Computed values

With HSE06 with spin-orbit coupling where it matters, we obtain for rhombohedral Sr₃In(BO₃)₃ (R3̄) (carriers: electrons) an electron effective mass of 0.60 electron masses.
Calculations on orthorhombic TlTa₃O₈F₂ (Cmmm) with r2SCAN, without spin-orbit coupling, over all directions yield an electron effective mass of 0.26 electron masses.
Calculations on hexagonal Al₃BC (P6₃/mmc) with HSE06 with spin-orbit coupling where it matters, over all directions yield an electron effective mass of 0.27 electron masses.
With HSE06 with spin-orbit coupling where it matters, we obtain for orthorhombic SrCaZnP₂ (Cmc2₁) an electron effective mass of 0.56 electron masses.
With HSE06 with spin-orbit coupling where it matters, we obtain for LiBeSb (R3m) an electron effective mass of 0.41 electron masses.
With HSE06 with spin-orbit coupling where it matters, over all directions, we obtain for ZnAs2Cl2 (R-3m) an electron effective mass of 0.35 electron masses.
With HSE06 with spin-orbit coupling where it matters, over all directions, we obtain for orthorhombic HgSe (Pnma) (carriers: electrons) an electron effective mass of 0.29 electron masses. When HgSe (F-43m) is measured, the electron mass is 0.03 m_e (density-of-states).
Calculations on orthorhombic Ca₂OBr₂ (Pnma) with r2SCAN, without spin-orbit coupling, over all directions yield an electron effective mass of 0.43 electron masses.
Calculations on tetragonal Sr₄As₂O (I4/mmm) with HSE06 with spin-orbit coupling where it matters, over all directions yield an electron effective mass of 0.30 electron masses.
With HSE06 with spin-orbit coupling where it matters, over all directions, we obtain for rhombohedral ZnInNS (R3m) an electron effective mass of 0.14 electron masses.
Calculations on rhombohedral ZnAlAsSe (R3m) with HSE06 with spin-orbit coupling where it matters, over all directions yield an electron effective mass of 0.15 electron masses.
Calculations on galena (PbS) (Fm-3m) (carriers: both) with HSE06 with spin-orbit coupling where it matters yield an electron effective mass of 0.11 electron masses. As measured, it has an electron mass of 0.16 m_e (300 K, n-type, 1-17e17 cm-3, apparent Faraday mass assuming spherical energy surfaces, Faraday rotation).
Calculations on tetragonal ZrNb₂WO₄(AsO₄)₄ (P4) with r2SCAN+rVV10, without spin-orbit coupling, over all directions yield an electron effective mass of 2.19 electron masses.
Calculations on monoclinic CsV₄S₈ (C2) with r2SCAN, without spin-orbit coupling, over all directions yield an electron effective mass of 2.28 electron masses.